AuAsOS (space group P2_1), F_O, 2a site at (0.08, -0.08, 0.47) / r²SCAN with HSE06 band edges / E(+/0) - E_VBM: 1.47 eV / E_CBM - E(+/0): 1.40 eV / E(0/-) - E_VBM: 1.54 eV / E_CBM - E(0/-): 1.33 eV
olivine-type Mg2SiS4 (space group Pnma), P_Si / HSE / E(+/-) - E_VBM: 2.59 eV / E_CBM - E(+/-): 1.44 eV / E(-/3-) - E_VBM: 3.70 eV / E_CBM - E(-/3-): 0.33 eV
ThH2P2O6 (space group P-3m1) / r²SCAN+rVV10 / calculated VBM–CBM gap: 5.7 eV
Sc2GeSiO7 (space group C2/m), configurationally random alloy / r²SCAN / average Ge–O bond length: 1.74 angstrom / average Si–O bond length: 1.63 angstrom
Sc2TeS2 (space group Immm), N_Te / r²SCAN+rVV10 with HSE06 band edges / E(0/-) - E_VBM: 0.01 eV / E_CBM - E(0/-): 1.52 eV
AgZnScF6 (space group P-31c), (10-10) surface, ending in half a plane of Ag2F4 over ZnSc, from the bulk band edges / r²SCAN / CBM depth below vacuum: 3.5 eV
Ti4Ca4O11 (space group P1) / r²SCAN+U / formation energy per atom: -3.3 eV/atom
Cr4MnCuSe8 (1 0 0) surface (space group F-43m), outermost layer Cu, subsurface 2 Se and, on the other side, outermost layer 2 Se, subsurface Cr2Se2 / r²SCAN / averaged surface energy E_surf: 0.57 J m⁻² / tensile surface stress averaged over both faces and all in-plane directions: 0.4 N/m